Calculated properties

PBEsol predicts that Sn2Ti3N5 [C2/m] has an atomic volume of 11.9 Å3/atom. PBEsol predicts that a boron-for-carbon substitution in HgMnC4N4Se4 [I-4] (1 in 8) has an a of 10.98 angstrom, a c-axis length of 5.267 angstrom, a mean distance between the dopant and the closest atom of 1.290 angstrom and a volumetric strain based on volume per atom of 0.910 %.